3C-GaP, Sb_{Ga} defect, net spin 0 μB at charge 0 and 1 μB at charge -1 by HISS -> mass-weighted structural difference ΔQ = (Σ mi ΔR_i²)^½ between charge states 0 and -1 4.98 amu^½ Å, largest atomic displacement between the 0 and -1 charge states 0.41 Å
α-quartz SiO2 (space group No. 154), Tc_{Si} defect, net spin 2 μB at charge +1 and 1 μB at charge 0 by HISS (remark: the spin is unsure) -> mass-weighted structural difference ΔQ = (Σ mi ΔR_i²)^½ between charge states +1 and 0 2.64 amu^½ Å, largest atomic displacement between the +1 and 0 charge states 0.30 Å